| crystal | symmetry | method | result |
|---|---|---|---|
| Sn2Zn2Au3 | No. 12 | r2SCAN | electrons per atom (filled shells, Au 5d) 9.7; band centre from the Fermi level (filled shells, Au 5d) -5.09 eV; electrons per atom (filled shells, Zn 3d) 10; band centre from the Fermi level (filled shells, Zn 3d) -7.80 eV; electrons per atom (filled shells, Sn 5s) 1.8; band centre from the Fermi level (filled shells, Sn 5s) -6.82 eV |
| In5Rh6Hf | No. 65 | r2SCAN | electrons per atom (filled shells, In 5p) 2.0; band centre from the Fermi level (filled shells, In 5p) -4.10 eV |
| PdRhNiSc | No. 47 | r2SCAN | electrons per atom (filled shells, Pd 4d) 9.3; band centre from the Fermi level (filled shells, Pd 4d) -3.41 eV |
| GaNb3N | No. 63 | r2SCAN | electrons per atom (filled shells, N 2p) 4.0; band centre from the Fermi level (filled shells, N 2p) -6.08 eV |
| Ga5Ru4Co | No. 123 | r2SCAN | electrons per atom (filled shells, Co 3d) 8.0; band centre from the Fermi level (filled shells, Co 3d) -1.64 eV; electrons per atom (filled shells, Ru 4d) 7.5; band centre from the Fermi level (filled shells, Ru 4d) -2.10 eV; electrons per atom (filled shells, Ga 4s) 1.0; band centre from the Fermi level (filled shells, Ga 4s) -7.54 eV |
| C7H6N2O2S | No. 33 | r2SCAN+rVV10 | electrons per atom (filled shells, N 2p) 2.9; band centre from the valence band top (filled shells, N 2p) -7.10 eV; electrons per atom (filled shells, S 3p) 4.4; band centre from the valence band top (filled shells, S 3p) -1.24 eV |
| NiCu14Si | Amm2 | r2SCAN | electrons per atom (filled shells, Ni 3d) 9.0; band centre from the Fermi level (filled shells, Ni 3d) -1.78 eV; electrons per atom (filled shells, Cu 3d) 9.8; band centre from the Fermi level (filled shells, Cu 3d) -3.16 eV; electrons per atom (filled shells, Si 3p) 3.4; band centre from the Fermi level (filled shells, Si 3p) -4.77 eV |
| K4SnAs2F14 | P-1 | r2SCAN | electrons per atom (filled shells, K 3p) 6.0; band centre from the valence band top (filled shells, K 3p) -10.46 eV; electrons per atom (filled shells, Sn 5s) 0.5; band centre from the valence band top (filled shells, Sn 5s) -6.31 eV; electrons per atom (filled shells, Sn 5p) 0.7; band centre from the valence band top (filled shells, Sn 5p) -4.03 eV |